First-principles data

When a nanosheet of ordered Hf0.25Zr0.75Se2 [No. 166] (1 ML) is calculated with HISS+SOC, the ionization energy is 6.30 eV.
When a Vac_Hf (q = 0) center in Hf4CuS8 [No. 119] (simulation box of 26 atoms) is calculated with r2SCAN, the average outward movement of the atoms coordinating the defect site is 0.065 Å and the largest displacement magnitude among host-lattice atoms is 0.151 Å.